Formula & Symmetry & Functional & Result \\
\hline
CaGaSn & P63/mmc & PBEsol+SOC & unscreened plasma energy ħω_pl 2.0 eV; r.m.s. band velocity at the Fermi level 0.51 ×10⁶ m/s; electron–phonon coupling-weighted log-average phonon energy ħω_log 12 meV; Allen–Dynes root-mean-square phonon frequency ω$_{2}$ 16 meV; λ⟨ω²⟩ 35 meV²; energy below which phonons contribute 50% of the EPC constant λ 14 meV \\
HfTi2N & Cmmm & r²SCAN & plasma frequency along the a axis 3.0 eV; ω$_{p}$ (E ∥ b) 3.7 eV; c-axis plasma frequency 4.1 eV \\
Ti$_{4}$NiZn & P4/mmm & r²SCAN & plasma frequency along the a axis 3.7 eV; c-axis plasma frequency 2.5 eV \\
Mn$_{3}$CrSe$_{8}$ & R-3m & GGA-PBEsol & spin-resolved plasma frequency (majority channel) 1.4 eV; majority-spin DOS at E$_{F}$ 0.22 per eV per atom; majority-spin electron–phonon coupling constant λ 0.44; λ$_{tr}$ (majority spin) 0.53; ħω_p (minority spin) 1.4 eV; minority-spin DOS at E$_{F}$ 0.23 per eV per atom \\
MgZn2-type ScRe$_{2}$ & - & r²SCAN & plasma frequency along the a axis 4.0 eV; c-axis plasma frequency 4.8 eV \\
Ni$_{2}$GeSi & P2$_{1}$/m & r²SCAN & unscreened plasma energy ħω_pl 5.3 eV; r.m.s. band velocity at the Fermi level 0.71 ×10⁶ m/s; density of states at the Fermi level for both spins 0.27 per eV per atom; λ 0.23; transport EPC parameter 0.27; λ$_{tr}$-weighted median phonon energy 19 meV \\
Mg$_{2}$Rh$_{4}$GaSn & P4/mmm & PBEsol+SOC & plasma frequency along the a axis 4.4 eV; c-axis plasma frequency 4.3 eV \\
Hf$_{2}$TlC MAX phase & - & r²SCAN & unscreened plasma energy ħω_pl 4.2 eV; r.m.s. band velocity at the Fermi level 0.74 ×10⁶ m/s; electron–phonon coupling-weighted log-average phonon energy ħω_log 18 meV; Allen–Dynes root-mean-square phonon frequency ω$_{2}$ 32 meV; λ⟨ω²⟩ 170 meV²; energy below which phonons contribute 50% of the EPC constant λ 16 meV \\
La$_{3}$In$_{4}$Ge & I4/mcm & r²SCAN & unscreened plasma energy ħω_pl 2.2 eV; r.m.s. band velocity at the Fermi level 0.27 ×10⁶ m/s; density of states at the Fermi level for both spins 0.73 per eV per atom; λ 0.72; transport EPC parameter 0.67; λ$_{tr}$-weighted median phonon energy 9.2 meV \\
In$_{5}$Bi$_{3}$ & I4/mcm & PBEsol+SOC & unscreened plasma energy ħω_pl 2.9 eV; r.m.s. band velocity at the Fermi level 0.44 ×10⁶ m/s; electron–phonon coupling-weighted log-average phonon energy ħω_log 4.7 meV; Allen–Dynes root-mean-square phonon frequency ω$_{2}$ 6.5 meV; λ⟨ω²⟩ 47 meV²; energy below which phonons contribute 50% of the EPC constant λ 4.7 meV \\
DyNi4As2 & P42/mnm & r²SCAN & unscreened plasma energy ħω_pl 2.8 eV; r.m.s. band velocity at the Fermi level 0.26 ×10⁶ m/s; density of states at the Fermi level for both spins 0.63 per eV per atom; λ 0.26; transport EPC parameter 0.29; λ$_{tr}$-weighted median phonon energy 18 meV \\
ScAu$_{3}$ & Pmmn & r²SCAN & unscreened plasma energy ħω_pl 4.8 eV; r.m.s. band velocity at the Fermi level 0.66 ×10⁶ m/s; density of states at the Fermi level for both spins 0.37 per eV per atom; λ 0.29; transport EPC parameter 0.29; λ$_{tr}$-weighted median phonon energy 8.8 meV \\